DFT results

Ni2In2Bi in P3m1; PET-OMat-S (machine-learned potential); min. optical phonon freq. at Γ (imag. as negative): 33.53 cm^-1
LuAlO3 in #156; DFT-PBE; min. optical phonon freq. at Γ (imag. as negative): 116.5 cm^-1; direction-averaged optical dielectric constant: 3.731
BiSbO4 (bismuth antimonate) in #65, [010] axis strained uniaxially by +0.8%; DFT-PBE; min. optical phonon freq. at Γ (imag. as negative): 76.67 cm^-1; direction-averaged optical dielectric constant: 6.410
tetragonal tungsten trioxide in #129, (110)-plane biaxial strain: -3%; DFT-PBEsol; min. optical phonon freq. at Γ (imag. as negative): -276.6 cm^-1
Sn2SeTe in #166; PET-OMAD-S (machine-learned potential); min. optical phonon freq. at Γ (imag. as negative): 28.78 cm^-1
Pb2SiGe3 in #8; PET-OMat-S (machine-learned potential); min. optical phonon freq. at Γ (imag. as negative): 37.08 cm^-1
rutile HfO2 in P42/mnm; DFT-r2SCAN; min. optical phonon freq. at Γ (imag. as negative): 96.40 cm^-1
NbRuO4 in #65; MACE-MPA-0 (machine-learned potential); min. optical phonon freq. at Γ (imag. as negative): -98.78 cm^-1
SiC in R-3m; PBE+D3; min. optical phonon freq. at Γ (imag. as negative): 204.0 cm^-1
fluorite-type cobalt disilicide, under biaxial strain of -2.25% in the (111) plane, other dimensions fixed; GFN1-xTB (tight binding); min. optical phonon freq. at Γ (imag. as negative): 350.2 cm^-1
GaPd2Li in #225, constrained to the LiPd2Sn lattice; PET-MAD-S 1.6 (machine-learned potential); min. optical phonon freq. at Γ (imag. as negative): 88.50 cm^-1
TiS2 in P-3m1, +1.5% biaxial strain in the (0001) plane; DFT (LDA); min. optical phonon freq. at Γ (imag. as negative): 170.9 cm^-1
Sc2AlLaO6 in #123; SevenNet-0 (machine-learned potential); min. optical phonon freq. at Γ (imag. as negative): -280.6 cm^-1
ZrGeO4 (zirconium germanate) in #31; MACE-MPA-0+D3(BJ) (machine-learned potential); min. optical phonon freq. at Γ (imag. as negative): 97.01 cm^-1
InF3 in R-3c, at 5 GPa; AM05; min. optical phonon freq. at Γ (imag. as negative): 85.51 cm^-1
CdI2-type platinum diselenide, (0001)-plane biaxial strain: +3%; r²SCAN+D3(BJ); min. optical phonon freq. at Γ (imag. as negative): 166.6 cm^-1
ZnGeN2 (zinc germanium nitride) in #160; revPBE+D3(BJ); min. optical phonon freq. at Γ (imag. as negative): 116.6 cm^-1
Ge4HfSnO8 in #10; MACE-MPA-0 (machine-learned potential) (remark: doubtful: it relaxed to a cell whose proportions differ from the given one's by over 8%); min. optical phonon freq. at Γ (imag. as negative): 60.96 cm^-1
SrTiO3 in P4mm; DFT-PBEsol; min. optical phonon freq. at Γ (imag. as negative): -34.09 cm^-1
Ni3Co3Cu2 in #166; PET-OMat-S (machine-learned potential); min. optical phonon freq. at Γ (imag. as negative): 94.28 cm^-1
MoSSe, nanosheet; PET-OMAD-S (machine-learned potential); min. optical phonon freq. at Γ (imag. as negative): 201.2 cm^-1
GaInAs2 in #115, constrained to the InGaP2 lattice; PBE+D3(BJ); min. optical phonon freq. at Γ (imag. as negative): 27.76 cm^-1
AlGaInP3 in #156; GFN1-xTB (tight binding); min. optical phonon freq. at Γ (imag. as negative): 50.27 cm^-1
TiGeSi4N8 in F-43m; PET-MAD-S 1.6+D3(BJ) (machine-learned potential); min. optical phonon freq. at Γ (imag. as negative): 267.4 cm^-1